r²SCAN gives monoclinic Ni₃Cu₄Zn (C2/m) a single-crystal elastic constant C11 of 320 GPa, a single-crystal elastic constant C12 of 115 GPa, a single-crystal elastic constant C13 of 103 GPa, a single-crystal elastic constant C22 of 287 GPa, a single-crystal elastic constant C23 of 130 GPa and a single-crystal elastic constant C33 of 306 GPa. r²SCAN gives tetragonal La₁₈Co₂₈In₃ (I4/mmm) a single-crystal elastic constant C11 of 102 GPa, a single-crystal elastic constant C12 of 53.3 GPa, a single-crystal elastic constant C13 of 50.8 GPa, a single-crystal elastic constant C33 of 130 GPa, a single-crystal elastic constant C44 of 16.8 GPa and a single-crystal elastic constant C66 of 25.7 GPa. r²SCAN gives rhombohedral Ca₃Au₂ (R-3) a single-crystal elastic constant C11 of 63.0 GPa, a single-crystal elastic constant C12 of 28.7 GPa, a single-crystal elastic constant C13 of 30.1 GPa, a single-crystal elastic constant C33 of 69.9 GPa, a single-crystal elastic constant C44 of 14.3 GPa and a single-crystal elastic constant C14 of -2.4 GPa. r²SCAN+U+rVV10 predicts that triclinic NiTa₂F₁₂ (P-1) has a single-crystal elastic constant C11 of 46.4 GPa, a single-crystal elastic constant C12 of 14.6 GPa, a single-crystal elastic constant C13 of 12.0 GPa, a single-crystal elastic constant C22 of 71.2 GPa, a single-crystal elastic constant C23 of 17.7 GPa and a single-crystal elastic constant C33 of 40.1 GPa. r²SCAN gives double perovskite NaGdMgWO₆ a single-crystal elastic constant C46 of -0.1 GPa. r²SCAN+U predicts that triclinic BaFe(SeO₄)₂ (P-1) has a single-crystal elastic constant C45 of 1.7 GPa, a single-crystal elastic constant C46 of 1.1 GPa and a single-crystal elastic constant C56 of 9.9 GPa. r²SCAN+rVV10 predicts that triclinic C₁₄H₁₁CdClN₄S (P-1) has a single-crystal elastic constant C45 of -2.7 GPa, a single-crystal elastic constant C46 of 0.7 GPa and a single-crystal elastic constant C56 of 0.1 GPa. r²SCAN gives monoclinic Sc₈Cu₂Au (C2/m) a single-crystal elastic constant C11 of 109 GPa, a single-crystal elastic constant C12 of 50.1 GPa, a single-crystal elastic constant C13 of 43.1 GPa, a single-crystal elastic constant C22 of 123 GPa, a single-crystal elastic constant C23 of 57.8 GPa and a single-crystal elastic constant C33 of 93.8 GPa. r²SCAN+rVV10 gives TcBr2 (C2/m) a single-crystal elastic constant C44 of 4.2 GPa, a single-crystal elastic constant C55 of 7.6 GPa, a single-crystal elastic constant C66 of 14.2 GPa, a single-crystal elastic constant C15 of -0.8 GPa, a single-crystal elastic constant C25 of 3.1 GPa and a single-crystal elastic constant C35 of 0.9 GPa. r²SCAN gives orthorhombic MgIrGa₂ (Cmcm) a single-crystal elastic constant C44 of 43.8 GPa, a single-crystal elastic constant C55 of 72.9 GPa and a single-crystal elastic constant C66 of 50.0 GPa. r²SCAN+rVV10 predicts that Y2As (Pnma) has a single-crystal elastic constant C11 of 117 GPa, a single-crystal elastic constant C12 of 48.0 GPa, a single-crystal elastic constant C13 of 53.0 GPa, a single-crystal elastic constant C22 of 134 GPa, a single-crystal elastic constant C23 of 27.9 GPa and a single-crystal elastic constant C33 of 89.0 GPa. r²SCAN predicts that orthorhombic strontium digermanide has a single-crystal elastic constant C44 of 23.6 GPa, a single-crystal elastic constant C55 of 27.7 GPa and a single-crystal elastic constant C66 of 25.9 GPa. r²SCAN predicts that CaPdCuP2 (I-4m2) has a single-crystal elastic constant C11 of 185 GPa, a single-crystal elastic constant C12 of 54.8 GPa, a single-crystal elastic constant C13 of 83.0 GPa, a single-crystal elastic constant C33 of 197 GPa, a single-crystal elastic constant C44 of 66.6 GPa and a single-crystal elastic constant C66 of 32.8 GPa. r²SCAN gives Ir3S8 (R-3) a single-crystal elastic constant C15 of 0.2 GPa. r²SCAN gives triclinic Y₁₃Co₂ (P-1) a single-crystal elastic constant C24 of -2.5 GPa, a single-crystal elastic constant C25 of -2.6 GPa, a single-crystal elastic constant C26 of -6.8 GPa, a single-crystal elastic constant C34 of -1.1 GPa, a single-crystal elastic constant C35 of 4.6 GPa and a single-crystal elastic constant C36 of 1.4 GPa. r²SCAN predicts that hexagonal TiMnSi (P-62m) has a single-crystal elastic constant C11 of 234 GPa, a single-crystal elastic constant C12 of 45.4 GPa, a single-crystal elastic constant C13 of 92.4 GPa, a single-crystal elastic constant C33 of 188 GPa and a single-crystal elastic constant C44 of 116 GPa. r²SCAN gives Cu3Ga2(SeO3)6 (P21/c) a single-crystal elastic constant C11 of 150 GPa, a single-crystal elastic constant C12 of 40.8 GPa, a single-crystal elastic constant C13 of 49.9 GPa, a single-crystal elastic constant C22 of 81.3 GPa, a single-crystal elastic constant C23 of 35.3 GPa and a single-crystal elastic constant C33 of 87.7 GPa. r²SCAN predicts that La2CoGa6 (Fm-3m) has a single-crystal elastic constant C11 of 163 GPa, a single-crystal elastic constant C12 of 34.4 GPa and a single-crystal elastic constant C44 of 32.4 GPa. r²SCAN gives tetragonal Ta₄Nb₄Au (I4/mmm) a single-crystal elastic constant C11 of 269 GPa, a single-crystal elastic constant C12 of 173 GPa, a single-crystal elastic constant C13 of 156 GPa, a single-crystal elastic constant C33 of 256 GPa, a single-crystal elastic constant C44 of 69.6 GPa and a single-crystal elastic constant C66 of 75.3 GPa. r²SCAN+rVV10 predicts that triclinic C₂₂H₄F₈O₂ (P-1) has a single-crystal elastic constant C11 of 22.8 GPa, a single-crystal elastic constant C12 of 16.5 GPa, a single-crystal elastic constant C13 of 13.6 GPa, a single-crystal elastic constant C22 of 18.3 GPa, a single-crystal elastic constant C23 of 11.0 GPa and a single-crystal elastic constant C33 of 54.8 GPa. r²SCAN+rVV10 gives tetragonal La₃AsP₂ (I4/mmm) a single-crystal elastic constant C11 of 135 GPa, a single-crystal elastic constant C12 of 64.5 GPa, a single-crystal elastic constant C13 of 27.3 GPa, a single-crystal elastic constant C33 of 174 GPa, a single-crystal elastic constant C44 of 35.1 GPa and a single-crystal elastic constant C66 of 72.8 GPa. r²SCAN+rVV10 gives monoclinic Tl₃Cu₃Ta₂S₈ (C2) a single-crystal elastic constant C11 of 33.9 GPa, a single-crystal elastic constant C12 of 12.0 GPa, a single-crystal elastic constant C13 of 14.3 GPa, a single-crystal elastic constant C22 of 93.9 GPa, a single-crystal elastic constant C23 of 19.2 GPa and a single-crystal elastic constant C33 of 35.9 GPa. r²SCAN gives monoclinic TaPt₇ (C2/m) a single-crystal elastic constant C44 of 125 GPa, a single-crystal elastic constant C55 of 76.2 GPa, a single-crystal elastic constant C66 of 134 GPa, a single-crystal elastic constant C15 of -7.1 GPa, a single-crystal elastic constant C25 of -0.9 GPa and a single-crystal elastic constant C35 of 19.1 GPa. r²SCAN+U predicts that trigonal CoPtAsO₆ (P-31c) has a single-crystal elastic constant C11 of 358 GPa, a single-crystal elastic constant C12 of 159 GPa, a single-crystal elastic constant C13 of 90.1 GPa, a single-crystal elastic constant C33 of 181 GPa, a single-crystal elastic constant C44 of 73.5 GPa and a single-crystal elastic constant C15 of -15.2 GPa.